{"compound": "carbon ditelluride", "space_group": "Pbcn, no. 60", "method": "r2SCAN+D3(BJ)", "volume [Å³ per atom]": 35}
{"compound": "Pt3Ta", "space_group": "Pmmn, no. 59", "method": "OFR2", "density of states within about 0.4 eV of the Fermi level [states/eV per atom]": 0.527}
{"compound": "Ga8P7Sb", "space_group": "I-42m, no. 121", "system": "+1.6% (001) biaxial strain", "method": "r2SCANh", "computed smallest direct gap [eV]": 1.847}
{"compound": "Mn8Sn", "space_group": "I4/mmm, no. 139", "method": "PBEsol", "density of states within about 0.2 eV of the Fermi level [states/eV per atom]": 1.168}
{"compound": "CH3GeNO", "space_group": "Pnma, no. 62", "system": "under an applied pressure of 4 GPa", "method": "TASK", "electron effective mass [electron masses]": 1.22}
{"compound": "Ir4Fe", "space_group": "C2/m", "system": "at 8 GPa", "method": "PBEsol", "density of states within about 0.4 eV of the Fermi level [states/eV per atom]": 0.993, "largest spin moment on one atom [μB]": 2.104}
{"compound": "NbO6V2", "space_group": "P42/mnm, no. 136", "method": "r2SCAN", "density of states within about 0.4 eV of the Fermi level [states/eV per atom]": 0.368, "spin polarisation near the Fermi level [%]": 99.95, "largest spin moment on one atom [μB]": 1.459}
{"compound": "Mg2NiSr", "space_group": "Cmcm, no. 63", "method": "BEEF-vdW", "formation energy [eV per atom]": -0.1}
{"compound": "NbTiZn4", "space_group": "F-43m, no. 216", "method": "PBEsol", "volume [Å³ per atom]": 14}
{"compound": "MoO8V2", "space_group": "C2/m, no. 12", "system": "under an applied pressure of 6 GPa", "method": "HSE06", "computed smallest direct gap [eV]": 1.952}
{"compound": "CoPdPt2", "space_group": "P4/mmm, no. 123", "method": "OFR2", "magnetic moment [μB per atom]": 0.7}
{"compound": "AgAlCu2", "space_group": "P4/mmm, no. 123", "method": "r2SCAN", "elastic Debye temperature [K]": 305.7}
{"compound": "As7BGa6", "space_group": "R3m, no. 160", "system": "using the Al6BAs7 cell parameters", "method": "PBEsol+D3(BJ)", "remark": "doubtful: the gap is so narrow that the bands may be crossed or inverted", "computed smallest direct gap [eV]": 0.093}
{"compound": "AlGa3S4I4", "space_group": "Cm", "method": "GW (G₀W₀@r2SCAN)", "computed smallest direct gap [eV]": 3.148}
{"compound": "FrKLuAgCl6", "space_group": "F-43m", "method": "PET-MAD-S 1.6 (machine-learned potential)", "formation energy [eV per atom]": -2.1}
{"compound": "Cd6PbS7", "space_group": "R3m, no. 160", "method": "r2SCAN", "remark": "doubtful", "hole mass (harmonic mean over directions) [m_e]": 0.566}
{"compound": "LaSi2SrZn2", "space_group": "P-3m1, no. 164", "system": "+2.25% (0001) biaxial strain", "method": "SG4", "computed band gap [eV]": 0.0}
{"compound": "Cu5Ta", "space_group": "C2/m, no. 12", "method": "PET-OMat-S (machine-learned potential)", "bulk modulus [GPa]": 147}
{"compound": "SnSi5", "space_group": "P3m1", "method": "r2SCAN", "formation energy [eV per atom]": 0.1}
{"compound": "cesium hexabromouranate(IV)", "space_group": "Fm-3m, no. 225", "method": "r2SCAN", "magnetic moment [μB per atom]": 0.2}
{"compound": "CoNi4Pd", "space_group": "Pm, no. 6", "method": "HSE06", "magnetic moment [μB per atom]": 1.0}
{"compound": "ZrTi2SnS8", "space_group": "P3m1", "method": "r2SCAN+rVV10", "computed band gap [eV]": 0.6}
{"compound": "K2Cd2STeSe", "space_group": "Cm", "method": "PBEsol", "lattice constant a [Å]": 14.45, "lattice constant b [Å]": 4.410, "lattice constant c [Å]": 8.065, "density [g/cm³]": 4.158, "mean distance to the nearest neighbour [Å]": 2.738, "β of the conventional cell [°]": 122.7}
{"compound": "dolomite CaMgC2O6", "space_group": "R-3", "system": "+1.6% uniaxial strain along [11-20]", "method": "TASK", "electron effective mass [electron masses]": 2.93}